Calculated properties

[MACE-MPA-0 (machine-learned potential)] NaAuSe2 (P21/c), (100) surface, 13.6 Å film: surface energy per unit area = 0.26 J m-2